Relaxed structures from a DFT study of Si on Sb's site at the Sb core of the 30° Shockley partial in GaSb (F-43m)

They can include metastable forms and reference structures, such as a clean host or a free molecule. Learned potentials proposed many of the starting structures, and made any amorphous part.

The defect in the dipole's cell (Ga288Sb287Si, charge -1), relaxed in r2SCAN:
576
Lattice="23.1983 -21.2788 1.0439 21.9976 21.2788 -0.9209 0 0 17.3492" pbc="T T T"
Sb 13.518 10.18 -0.388
Ga 31.076 11.075 -0.314
Sb 18.601 6.632 -0.198
Sb 26.128 6.624 -0.164
Ga 21.111 7.509 -0.163
Ga 28.623 7.507 -0.223
Sb 21.086 10.165 -0.177
Sb 28.594 10.159 -0.227
Ga 23.593 11.047 -0.172
Ga 16.042 11.053 -0.249
Sb 16.072 13.718 -0.22
Ga 26.097 14.592 -0.167
Sb 23.704 3.083 -0.078
Ga 18.658 3.977 -0.127
Ga 26.197 3.971 -0.106
Sb 23.597 13.703 -0.134
Ga 18.595 14.596 -0.145
Sb 26.129 17.245 -0.088
Sb 18.662 17.254 -0.057
Ga 21.186 18.152 -0.029
Sb 13.987 -0.486 0.12
Ga 16.429 0.436 0.052
Ga 23.821 0.429 0.052
Ga 14.021 -3.138 0.312
Ga 29.063 -3.096 0.264
Sb 31.692 -7.503 0.434
Sb 34.227 -3.876 0.433
Ga 11.609 -6.803 0.493
Ga 34.21 -6.562 0.535
Sb 11.609 -4.196 0.476
Sb 9.082 -7.575 0.638
Ga 6.615 -3.117 0.761
Ga 36.775 -3.035 0.928
Sb 6.676 -0.444 0.878
Ga 4.241 0.474 1.026
Sb 44.603 -0.459 1.177
Ga 42.128 0.445 1.244
Sb 4.58 3.116 1.302
Sb 36.936 -0.389 1.405
Ga 7.145 3.966 1.365
Sb 7.188 6.634 1.477
Ga 37.318 4.058 1.621
Sb 37.355 6.696 1.657
Ga 9.72 7.497 1.691
Sb 10.361 -0.669 1.827
Sb 12.357 3.033 1.824
Sb 34.832 3.222 1.824
Ga 32.361 7.569 1.797
Sb 32.342 10.207 1.825
Ga 12.257 11.097 1.753
Ga 14.855 3.968 1.947
Sb 14.81 6.631 1.861
Sb 29.887 6.637 1.936
Sb 17.311 10.174 1.934
Ga 27.343 11.043 1.95
Ga 29.946 3.981 2.004
Sb 22.372 6.623 2.015
Ga 17.325 7.514 1.956
Ga 24.873 7.505 2.005
Sb 24.844 10.159 1.993
Ga 19.827 11.052 1.989
Sb 19.843 13.711 2.028
Sb 27.339 13.693 1.982
Ga 22.354 14.596 2.045
Sb 32.519 -0.434 2.131
Sb 19.935 3.088 2.066
Sb 27.461 3.088 2.065
Ga 22.437 3.969 2.077
Sb 22.408 17.253 2.133
Ga 24.917 18.15 2.106
Sb 25.127 -0.455 2.211
Ga 12.712 0.412 2.241
Ga 20.081 0.438 2.242
Ga 27.618 0.434 2.168
Ga 22.772 -17.269 2.346
Sb 17.594 -0.452 2.283
Sb 20.267 -18.168 2.38
Sb 22.837 -14.613 2.429
Ga 25.349 -13.729 2.44
Ga 22.828 -6.642 2.441
Sb 22.766 -3.988 2.371
Ga 17.745 -3.104 2.397
Ga 25.269 -3.107 2.375
Ga 17.85 -13.707 2.494
Sb 17.853 -11.058 2.52
Sb 25.371 -11.07 2.473
Ga 20.352 -10.177 2.473
Ga 27.887 -10.19 2.52
Sb 20.327 -7.524 2.457
Sb 27.877 -7.53 2.494
Ga 15.312 -6.657 2.537
Sb 15.267 -4.007 2.482
Sb 30.351 -3.978 2.477
Ga 32.861 -3.052 2.529
Ga 30.392 -6.639 2.575
Ga 10.346 -3.221 2.583
Sb 32.943 -11.099 2.686
Ga 12.848 -10.209 2.659
Sb 12.83 -7.567 2.687
Sb 35.478 -7.501 2.739
Ga 34.81 0.709 2.66
Ga 7.832 -6.697 2.822
Sb 7.853 -4.057 2.875
Ga 8.146 0.426 2.94
Ga 38.011 -6.653 2.981
Sb 38.067 -3.991 3.07
Ga 40.617 -3.126 3.166
Sb 3.069 -0.46 3.204
Ga 0.594 0.451 3.279
Sb 40.892 -0.471 3.398
Ga 38.426 0.396 3.501
Sb 8.442 3.045 3.527
Sb 38.541 3.088 3.732
Ga 36.111 7.564 3.846
Ga 11.002 3.875 3.917
Sb 10.997 6.569 3.893
Ga 33.626 4.173 3.985
Sb 33.59 6.78 3.979
Ga 13.515 7.498 4.003
Sb 13.518 10.179 3.95
Ga 31.095 11.061 4.019
Sb 18.596 6.627 4.141
Ga 28.634 7.52 4.111
Sb 28.599 10.17 4.108
Ga 16.04 11.061 4.09
Sb 16.061 13.728 4.123
Sb 16.145 3.086 4.16
Sb 31.208 3.093 4.157
Ga 18.658 3.97 4.215
Ga 26.2 3.97 4.229
Sb 26.14 6.625 4.17
Ga 21.107 7.507 4.176
Sb 21.087 10.165 4.159
Ga 23.595 11.05 4.166
Sb 23.608 13.708 4.201
Ga 18.586 14.597 4.2
Ga 26.113 14.597 4.169
Sb 26.166 17.255 4.244
Ga 31.274 0.411 4.31
Sb 23.709 3.086 4.256
Sb 18.643 17.255 4.295
Ga 21.165 18.151 4.316
Sb 21.385 -0.452 4.396
Sb 28.804 -0.455 4.392
Ga 16.275 0.439 4.424
Ga 23.871 0.434 4.373
Sb 24.007 -18.164 4.507
Ga 26.531 -17.267 4.521
Ga 21.504 -3.104 4.531
Sb 13.774 -0.478 4.534
Ga 19.025 -17.272 4.569
Sb 19.085 -14.614 4.643
Sb 26.601 -14.609 4.613
Ga 21.586 -13.726 4.606
Sb 21.6 -11.068 4.639
Ga 24.107 -10.185 4.638
Sb 24.088 -7.529 4.62
Ga 26.598 -6.652 4.647
Ga 19.074 -6.644 4.628
Sb 19.014 -3.992 4.563
Sb 26.541 -3.996 4.568
Ga 14.004 -3.125 4.645
Ga 29.047 -3.1 4.609
Ga 29.127 -13.734 4.676
Sb 29.16 -11.067 4.702
Ga 16.605 -10.179 4.701
Sb 16.581 -7.532 4.691
Sb 14.118 -11.081 4.793
Ga 31.684 -10.18 4.826
Sb 31.698 -7.502 4.77
Ga 11.545 -6.634 4.841
Sb 11.511 -3.964 4.842
Sb 34.247 -3.878 4.767
Ga 34.219 -6.565 4.868
Sb 9.074 -7.57 4.974
Ga 6.68 -3.139 5.094
Ga 36.818 -3.079 5.244
Sb 6.942 -0.474 5.181
Ga 34.9 0.702 5.174
Ga 4.439 0.445 5.324
Sb 44.52 -0.459 5.547
Ga 42.041 0.447 5.631
Sb 4.603 3.105 5.628
Sb 37.185 -0.46 5.688
Ga 7.149 3.97 5.687
Sb 7.196 6.637 5.802
Ga 37.345 4.064 5.918
Sb 37.364 6.702 5.992
Ga 9.727 7.495 6.022
Sb 34.875 3.201 6.074
Ga 12.256 11.099 6.09
Sb 12.32 3.022 6.189
Sb 14.797 6.616 6.205
Ga 32.353 7.579 6.182
Sb 32.339 10.214 6.185
Ga 14.844 3.947 6.295
Ga 29.936 3.986 6.304
Sb 22.375 6.623 6.35
Sb 29.88 6.641 6.275
Ga 17.318 7.505 6.294
Ga 24.876 7.503 6.338
Sb 17.308 10.167 6.268
Sb 24.842 10.156 6.33
Ga 19.826 11.046 6.325
Ga 27.341 11.035 6.289
Sb 27.329 13.684 6.328
Sb 32.746 -0.377 6.411
Sb 19.943 3.09 6.403
Sb 27.453 3.088 6.406
Ga 22.442 3.969 6.414
Sb 19.847 13.705 6.36
Ga 22.359 14.594 6.378
Ga 24.927 18.155 6.432
Ga 20.112 0.439 6.539
Sb 22.418 17.252 6.459
Sb 17.632 -0.455 6.558
Sb 25.09 -0.458 6.578
Ga 27.568 0.434 6.551
Sb 20.252 -18.166 6.723
Ga 22.763 -17.268 6.688
Sb 22.762 -3.989 6.716
Ga 17.75 -3.108 6.721
Ga 25.263 -3.11 6.716
Sb 22.831 -14.611 6.768
Ga 17.857 -13.703 6.827
Ga 25.343 -13.721 6.78
Sb 25.372 -11.062 6.81
Ga 20.353 -10.176 6.814
Sb 20.324 -7.523 6.802
Sb 27.888 -7.52 6.83
Ga 22.825 -6.643 6.783
Sb 15.27 -4.009 6.803
Sb 30.375 -3.957 6.808
Ga 12.57 0.415 6.765
Sb 17.854 -11.055 6.862
Ga 27.89 -10.183 6.859
Ga 15.318 -6.661 6.862
Ga 30.406 -6.623 6.909
Ga 32.89 -3.013 6.851
Sb 32.945 -11.102 7.021
Ga 12.849 -10.215 6.961
Sb 12.834 -7.575 6.954
Sb 35.472 -7.499 7.081
Ga 10.312 -3.259 7.136
Ga 7.823 -6.721 7.169
Ga 38.003 -6.648 7.333
Sb 7.821 -4.083 7.256
Sb 38.047 -3.984 7.438
Ga 40.593 -3.115 7.518
Sb 3.119 -0.453 7.47
Ga 7.941 0.472 7.485
Ga 0.643 0.452 7.558
Sb 10.293 -0.669 7.754
Sb 40.773 -0.451 7.794
Ga 38.286 0.484 7.941
Sb 8.397 3.085 7.886
Sb 38.514 3.144 8.084
Sb 10.985 6.577 8.237
Ga 36.108 7.573 8.181
Ga 10.98 3.888 8.278
Ga 33.641 4.012 8.296
Sb 33.625 6.669 8.304
Ga 13.508 7.499 8.344
Sb 13.516 10.179 8.287
Sb 28.593 10.156 8.448
Ga 16.042 11.053 8.426
Ga 31.076 11.071 8.362
Sb 16.164 3.084 8.5
Sb 31.174 3.122 8.483
Sb 18.603 6.635 8.478
Sb 26.128 6.623 8.511
Ga 21.113 7.51 8.512
Ga 28.623 7.505 8.453
Sb 21.087 10.166 8.498
Ga 23.594 11.047 8.504
Sb 16.071 13.718 8.455
Sb 23.596 13.703 8.541
Ga 18.596 14.596 8.53
Ga 26.097 14.589 8.511
Ga 31.403 0.479 8.554
Sb 23.704 3.082 8.597
Ga 18.666 3.981 8.55
Ga 26.197 3.97 8.569
Sb 26.127 17.243 8.588
Sb 18.663 17.254 8.619
Ga 21.188 18.153 8.647
Sb 28.91 -0.446 8.689
Ga 16.454 0.445 8.739
Ga 23.818 0.429 8.728
Sb 24.017 -18.164 8.836
Ga 26.541 -17.27 8.849
Sb 14.012 -0.481 8.837
Sb 21.327 -0.452 8.752
Ga 19.023 -17.269 8.915
Sb 26.605 -14.611 8.941
Ga 21.584 -13.725 8.947
Sb 18.996 -3.987 8.905
Sb 26.553 -3.988 8.903
Ga 21.489 -3.104 8.87
Ga 29.063 -3.096 8.939
Sb 19.081 -14.611 8.984
Ga 29.133 -13.743 9.01
Sb 21.604 -11.068 8.977
Sb 29.16 -11.073 9.038
Ga 16.592 -10.18 9.04
Ga 24.111 -10.183 8.977
Sb 16.562 -7.529 9.034
Sb 24.096 -7.526 8.956
Ga 19.057 -6.641 8.968
Ga 26.607 -6.646 8.982
Ga 14.036 -3.144 8.984
Sb 14.092 -11.055 9.134
Sb 31.692 -7.504 9.108
Sb 34.227 -3.876 9.108
Ga 31.683 -10.184 9.162
Ga 11.612 -6.821 9.178
Ga 34.21 -6.563 9.21
Sb 11.626 -4.21 9.188
Sb 9.08 -7.578 9.315
Ga 6.617 -3.132 9.447
Ga 36.775 -3.036 9.603
Sb 6.658 -0.454 9.601
Ga 4.222 0.474 9.717
Sb 44.609 -0.459 9.854
Ga 42.132 0.444 9.919
Sb 4.574 3.116 9.979
Sb 36.936 -0.389 10.079
Ga 7.131 3.98 10.055
Sb 7.183 6.644 10.155
Ga 37.318 4.058 10.295
Sb 37.355 6.696 10.331
Ga 9.72 7.494 10.37
Ga 12.256 11.096 10.429
Sb 12.354 3.035 10.516
Sb 34.832 3.222 10.499
Sb 14.808 6.631 10.539
Ga 32.361 7.57 10.473
Sb 32.342 10.209 10.502
Ga 14.857 3.969 10.628
Sb 29.887 6.637 10.612
Ga 17.325 7.514 10.631
Sb 17.311 10.174 10.609
Ga 27.342 11.04 10.625
Sb 10.367 -0.678 10.679
Sb 19.935 3.089 10.744
Sb 27.461 3.088 10.74
Ga 29.946 3.982 10.679
Sb 22.372 6.623 10.69
Ga 24.873 7.504 10.681
Sb 24.843 10.157 10.669
Ga 19.827 11.052 10.664
Sb 19.843 13.711 10.703
Sb 27.336 13.69 10.66
Ga 22.355 14.596 10.722
Sb 32.519 -0.434 10.805
Ga 27.619 0.434 10.842
Ga 22.437 3.968 10.753
Sb 22.409 17.253 10.809
Ga 24.919 18.15 10.788
Sb 25.127 -0.456 10.886
Ga 20.078 0.439 10.923
Ga 22.774 -17.27 11.023
Sb 22.766 -3.988 11.046
Ga 25.269 -3.108 11.049
Sb 17.588 -0.449 10.979
Ga 12.737 0.426 10.966
Sb 20.269 -18.168 11.055
Sb 22.838 -14.614 11.104
Ga 25.35 -13.73 11.117
Sb 25.371 -11.071 11.148
Ga 20.352 -10.177 11.147
Sb 20.327 -7.524 11.131
Ga 22.829 -6.642 11.115
Ga 17.743 -3.101 11.075
Ga 17.85 -13.707 11.168
Sb 17.853 -11.057 11.195
Ga 27.888 -10.193 11.196
Sb 27.878 -7.532 11.169
Ga 15.309 -6.652 11.215
Sb 15.262 -4 11.17
Sb 30.351 -3.979 11.152
Ga 32.861 -3.052 11.204
Ga 12.848 -10.205 11.339
Ga 30.392 -6.64 11.25
Ga 10.35 -3.263 11.308
Ga 34.81 0.708 11.333
Sb 32.942 -11.101 11.361
Sb 12.827 -7.562 11.38
Sb 35.477 -7.502 11.414
Ga 7.83 -6.707 11.503
Sb 7.848 -4.067 11.564
Ga 38.011 -6.654 11.657
Sb 38.066 -3.992 11.744
Ga 8.109 0.436 11.675
Ga 40.617 -3.127 11.84
Sb 3.07 -0.461 11.899
Ga 0.595 0.45 11.96
Sb 40.892 -0.472 12.071
Ga 38.425 0.395 12.175
Sb 8.437 3.056 12.208
Sb 38.541 3.087 12.406
Ga 36.112 7.564 12.52
Ga 11.004 3.869 12.622
Sb 10.994 6.565 12.571
Sb 13.516 10.177 12.626
Ga 33.626 4.174 12.659
Sb 33.59 6.781 12.654
Ga 13.511 7.495 12.682
Ga 31.095 11.066 12.697
Sb 16.139 3.083 12.841
Sb 31.208 3.093 12.832
Sb 18.594 6.625 12.817
Sb 26.141 6.626 12.845
Ga 28.634 7.522 12.786
Sb 21.087 10.164 12.835
Sb 28.6 10.172 12.784
Ga 23.594 11.05 12.841
Ga 16.038 11.059 12.766
Sb 16.06 13.726 12.798
Ga 26.114 14.598 12.848
Sb 23.71 3.086 12.932
Ga 18.653 3.968 12.892
Ga 26.201 3.97 12.904
Ga 21.105 7.506 12.851
Sb 23.609 13.707 12.877
Ga 18.585 14.596 12.875
Sb 26.171 17.255 12.923
Ga 23.873 0.434 13.047
Ga 31.275 0.411 12.984
Sb 18.642 17.254 12.97
Ga 21.163 18.15 12.991
Sb 21.388 -0.452 13.073
Sb 28.804 -0.455 13.066
Ga 16.246 0.436 13.12
Sb 24.007 -18.164 13.185
Ga 19.025 -17.272 13.243
Ga 26.532 -17.269 13.204
Sb 19.013 -3.991 13.239
Sb 26.541 -3.997 13.242
Ga 21.503 -3.104 13.205
Sb 19.085 -14.614 13.317
Sb 26.601 -14.611 13.29
Ga 21.586 -13.726 13.281
Sb 21.6 -11.068 13.313
Ga 24.107 -10.186 13.312
Sb 24.088 -7.529 13.294
Ga 26.599 -6.653 13.321
Ga 19.073 -6.643 13.301
Ga 13.984 -3.106 13.325
Ga 29.047 -3.1 13.283
Sb 13.734 -0.459 13.286
Ga 29.128 -13.736 13.362
Sb 29.16 -11.068 13.38
Ga 16.605 -10.177 13.375
Sb 16.58 -7.53 13.366
Sb 31.698 -7.502 13.444
Sb 34.246 -3.878 13.442
Sb 14.119 -11.083 13.469
Ga 31.684 -10.181 13.501
Ga 11.54 -6.612 13.535
Ga 34.219 -6.565 13.543
Sb 11.497 -3.942 13.587
Sb 9.075 -7.566 13.657
Ga 6.686 -3.138 13.789
Ga 34.899 0.702 13.846
Ga 36.817 -3.079 13.918
Sb 6.957 -0.479 13.911
Ga 4.455 0.442 14.017
Sb 44.514 -0.46 14.223
Ga 42.037 0.447 14.305
Sb 4.609 3.103 14.308
Sb 37.184 -0.46 14.361
Ga 7.16 3.955 14.389
Sb 7.199 6.627 14.485
Ga 37.346 4.063 14.591
Sb 34.875 3.2 14.748
Sb 37.364 6.7 14.665
Ga 9.727 7.496 14.7
Ga 12.256 11.099 14.765
Sb 12.299 2.968 14.875
Sb 14.789 6.601 14.881
Ga 32.353 7.58 14.857
Sb 17.305 10.161 14.943
Sb 32.34 10.215 14.86
Ga 14.812 3.925 14.97
Ga 29.936 3.986 14.978
Sb 22.375 6.624 15.024
Sb 29.88 6.641 14.95
Ga 17.308 7.497 14.968
Ga 24.877 7.506 15.012
Sb 24.845 10.16 15.005
Ga 19.823 11.043 15
Ga 27.344 11.044 14.965
Sb 19.846 13.702 15.035
Sb 27.341 13.695 15.004
Sb 32.746 -0.377 15.085
Sb 19.942 3.089 15.077
Sb 27.454 3.088 15.081
Ga 22.441 3.97 15.089
Ga 22.357 14.593 15.053
Sb 22.416 17.251 15.133
Ga 24.926 18.154 15.107
Sb 17.633 -0.457 15.234
Ga 20.112 0.439 15.213
Ga 27.57 0.435 15.225
Sb 25.092 -0.458 15.252
Sb 20.251 -18.166 15.398
Ga 22.762 -17.268 15.365
Sb 22.831 -14.611 15.443
Sb 22.763 -3.99 15.389
Ga 17.743 -3.109 15.395
Ga 25.264 -3.11 15.39
Ga 17.857 -13.704 15.5
Ga 25.343 -13.721 15.456
Sb 17.855 -11.055 15.535
Sb 25.372 -11.062 15.485
Ga 20.353 -10.176 15.488
Ga 27.89 -10.182 15.536
Sb 20.325 -7.523 15.475
Sb 27.887 -7.52 15.505
Ga 15.317 -6.654 15.536
Ga 22.826 -6.644 15.457
Sb 15.262 -4.004 15.478
Sb 30.375 -3.957 15.483
Ga 32.89 -3.013 15.526
Ga 12.329 0.326 15.502
Ga 12.849 -10.215 15.635
Sb 12.836 -7.577 15.631
Ga 30.406 -6.623 15.583
Sb 32.944 -11.101 15.696
Sb 35.472 -7.499 15.756
Ga 7.833 -6.689 15.848
Sb 7.864 -4.053 15.941
Ga 10.307 -3.033 15.855
Ga 38.003 -6.648 16.008
Sb 38.046 -3.984 16.112
Sb 3.111 -0.454 16.145
Ga 40.591 -3.115 16.192
Ga 8.166 0.369 16.172
Ga 0.638 0.454 16.231
Si 10.294 -0.683 16.458
Sb 40.77 -0.451 16.469
Ga 38.283 0.484 16.615
Sb 8.416 3.033 16.567
Sb 38.512 3.144 16.758
Ga 10.969 3.896 16.939
Sb 10.989 6.581 16.911
Ga 36.109 7.57 16.855
Ga 33.641 4.011 16.97
Sb 33.626 6.668 16.978
Ga 13.508 7.501 17.016
Ga 31.403 0.479 17.229
Sb 16.158 3.078 17.169
Sb 31.174 3.122 17.157
Sb 21.332 -0.452 17.423
Sb 28.91 -0.446 17.364
Sb 24.018 -18.163 17.511
Ga 26.542 -17.271 17.524
Ga 21.49 -3.104 17.543
Ga 19.021 -17.268 17.589
Sb 26.606 -14.612 17.616
Ga 21.584 -13.725 17.622
Sb 24.096 -7.525 17.631
Ga 19.058 -6.642 17.642
Sb 18.997 -3.988 17.577
Sb 26.552 -3.987 17.577
Sb 19.081 -14.61 17.658
Ga 29.135 -13.744 17.687
Sb 21.604 -11.067 17.651
Sb 29.161 -11.074 17.713
Ga 16.593 -10.181 17.713
Ga 24.11 -10.182 17.651
Sb 16.563 -7.531 17.705
Ga 26.607 -6.644 17.657
Sb 14.094 -11.06 17.806
Ga 31.683 -10.182 17.836
